compound	case	functional	d_min(Nb-Nb) in the cluster [Å]	shortest adsorbate–O(surface) distance [Å]	total Bader charge of the cluster [e]	net spin magnetization of the cluster by Hirshfeld partitioning [μB]	adhesion energy from a single-point free-cluster reference at the supported geometry (positive if bound) [eV]
a 3-atom Nb cluster on hydroxylated monoclinic HfO2(-111), with 2.3 terminal OH and 2.3 bridging OH per nm²	lowest heaped or upright form	r2SCAN+rVV10	2.24	2.18	0.83	0.6	4.68